DFT results

Crystal  Space group  System  Functional  Remark  Result
Ge2TeSe  Pmc21  (100) surface, ending in GeSe over GeTe, from the bulk band edges  r²SCAN+rVV10  -  electron affinity 4.44 eV
rhombohedral YBiO$_3$  R3c, No. 161  O vacancy (V$_\text{O}$), at the chemical potential limit most favorable to the defect  r²SCAN with HSE06 band edges  further charges may be stable  formation energy with Fermi level in mid gap 1.72 eV
monoclinic Na$_2$Cu$_2$ZrS$_4$  C2/m, No. 12  (001) slab, terminated by Na over S  DFT (r2SCAN)  -  outer atoms move out from slab middle (Na) -0.48 Å
Rh2DyGe2 (001) surface  I4/mmm  Dy termination above Ge and, on the other side, Ge termination above 2 Rh  DFT (r2SCAN)  -  mean surface energy 1.28 J/m²; mean tensile surface stress averaged over directions -0.2 N/m
Ba4P2O  I4/mmm  (001) surface, ending in Ba over P  r²SCAN+rVV10  -  filled surface states above valence top 0.42 eV; tensile surface stress averaged over directions 1.5 N/m
A15 Cr$_3$Ir  -  (100) slab, terminated by half a layer of Cr over Cr$_2$Ir  DFT (r2SCAN)  -  outer atoms move out from slab middle (Cr) 0.08 Å
half-Heusler ScPtSb  F-43m, No. 216  C-on-Sb substitution (C$_\text{Sb}$)  r²SCAN with HSE06 band edges  -  transition level above valence band (0/-1) 0.02 eV; transition level below conduction band (0/-1) 0.92 eV
alpha-aluminium oxide  -  N–H defect pair (N$_\text{O}$–H$_\text{i}$)  hybrid DFT (HSE06)  -  binding energy (positive if they attract) (Fermi level at mid-gap) 2.36 eV; binding energy (positive if they attract) (Fermi level at the conduction band's bottom) -0.42 eV; binding energy (positive if they attract) (between neutral defects) 5.48 eV
orthorhombic Mn$_5$Ge  Cmmm, No. 65  (110) slab, terminated by Mn over Mn, Mn and Ge  DFT (r2SCAN)  -  work function 3.87 eV
HfO2  Pca21  Y on Hf's site next to Y on Hf's site  DFT (r2SCAN)  -  binding energy (positive if they attract) (Y_Hf(0) + Y_Hf(0) → Y_Hf–Y_Hf(0)) 0.01 eV; binding energy (positive if they attract) (Y_Hf(-1) + Y_Hf(-1) → Y_Hf–Y_Hf(-2)) -0.14 eV
monoclinic Bi$_2$AsS$_2$  C2/m, No. 12  (100) slab, terminated by S over Bi and As  r²SCAN+rVV10  -  tensile surface stress averaged over directions 0.9 N/m
orthorhombic LiZn(CO$_3$)(OH)  Pmn2$_1$, No. 31  Er-on-Li substitution (Er$_\text{Li}$), at the chemical potential limit most favorable to the defect  r²SCAN with HSE06 band edges  further charges may be stable  formation energy with Fermi level in mid gap 3.08 eV